At the r2SCAN+U level, VO2 [#2] shows a N_V (300 K) of 5e+20 cm⁻³, a valence-band separation E_v1 − E_v2 within the VBM spin channel of 0.01 eV and an absolute energy difference between the majority- and minority-spin VBMs of 1.67 eV. At the r2SCAN+rVV10 level, C13H11N3OS [P-1] shows a hole effective mass at 9° from the b axis of 10 m₀ and a hole effective mass at 9° from the a* axis of 26 m₀. According to DFT-r2SCAN, Cu3Au5 [#65] has an average QTAIM charge of Cu of 0.39 e and an average QTAIM charge of Au of -0.23 e. According to DFT-r2SCAN, Sr2Pt2Sn [#71] has a DOS at the Fermi level (SOC included) of 0.53 per eV per atom.